SiH3CH3 adsorbed on the Si-terminated Mo3Si(110) surface pre-covered by 5.9 I nm⁻² (simulation cell of 1.35 nm² in the surface plane) was studied in optB88-vdW//rev-vdW-DF2 (remark: a rough estimate, and no saddle; the path's top lies elsewhere), where its barrier to passage of the molecule through the surface layer, measured from the gas phase equals 1.27 eV.
H2 on Al/Sc-terminated Al3Sc(111) with 6.0 preadsorbed I atoms/nm² (simulation cell of 1.16 nm² in the surface plane) was studied in r2SCAN+rVV10//rev-vdW-DF2 (remark: a rough estimate, and no saddle), where its barrier to passage of the molecule through the surface layer, measured from the gas phase equals 0.25 eV.
SiH3Cl_ad on the CoSi(100) facet terminated by both Co and Si and already bearing PF3 at a surface density of 4.3 nm⁻² (simulation cell of 1.17 nm² in the surface plane) was studied in optB88-vdW//rev-vdW-DF2 (remark: a rough estimate, and no saddle; the path's top lies elsewhere), where its barrier to passage of the molecule through the surface layer, measured from the gas phase equals 0.29 eV.
Within RPBE//rev-vdW-DF2, TaF5 adsorbed on Si-terminated TaSi2(10-12) precovered with 6.5 CH3 per nm² (1.53 nm² cell) (remark: a rough estimate, and no saddle) is found to have a barrier to passage of the molecule through the surface layer, measured from the gas phase of 2.17 eV.